First-principles data

DFT-PBEsol run on Ni5Cu (space group P4/mmm) finished: lowest optical phonon at the zone centre (negative if imaginary) = 110.3 cm⁻¹
DFT-r2SCAN run on ordered CaS0.75Se0.25 (space group #123), at 1.5 GPa finished: lowest optical phonon at the zone centre (negative if imaginary) = 76.95 cm⁻¹, mean electronic relative permittivity = 4.763, long-wavelength refractive index (mean over directions) = 2.183, birefringence (extraordinary less ordinary index) = -0.003
DFT-r2SCAN run on strontium arsenide (SrAs3) (space group #12) finished: lowest optical phonon at the zone centre (negative if imaginary) = 45.70 cm⁻¹
DFT-PBEsol run on magnesium cadmium mercury selenide (MgCd2HgSe4) (space group #121), +2.4% biaxial strain in the (001) plane, other dimensions held finished: lowest optical phonon at the zone centre (negative if imaginary) = 37.72 cm⁻¹
EAM (force field) run on Ti6PdPt intermetallic (space group #200), +1.5% biaxial strain in the (110) plane finished: lowest optical phonon at the zone centre (negative if imaginary) = 72.03 cm⁻¹
PET-OMAD-S (machine-learned potential) run on Ru2CuAl3 intermetallic (space group #65), on the lattice of Ru2AuAl3 finished: lowest optical phonon at the zone centre (negative if imaginary) = 124.5 cm⁻¹
DFT-HSE06 run on AgRbSb2S4 (space group #5) finished: lowest optical phonon at the zone centre (negative if imaginary) = -57.85 cm⁻¹
r2SCAN+D3(BJ) run on PbBrI (space group #166), +1% biaxial strain in the (0001) plane finished: lowest optical phonon at the zone centre (negative if imaginary) = 16.20 cm⁻¹